Task: estimate the r²SCAN+rVV10 with HSE06 band edges result for interstitial Ni in 2H-WSe2 (space group P63/mmc) (remark: further charges may be stable).
Answer: unpaired electrons (charge +1) 1 and unpaired electrons (charge 0) 0.00